DFT results

When Mg5CaAs4 (P-3m1, No. 164) is calculated with DFT (PBEsol), the volume is 21.9 Å³/atom. We ran MACE-MPA-0+D3(BJ) (machine-learned potential) on Mg2HgSe3 (Cc) and found that its volume is 27.2 Å³/atom.